First-principles data

Q: What does DFT (PBEsol) give for the band of the twist of CH2 bonded to two C (mixed with the wag of CH2 bonded to C and Si; one mode per cell) at the reacting site after the step O-H* + Si(nPr)(OMe)3 → O-Si(nPr)(OMe)2* + MeOH on (101) surface of α-cristobalite SiO2 with 4.9 Q³ silanols/nm² (1.6 nm² cell) (remark: not checked against measurements; the product may have lower forms)?
A: The absolute IR intensity A per cell (E-field perpendicular to the surface) is 1.6 km/mol.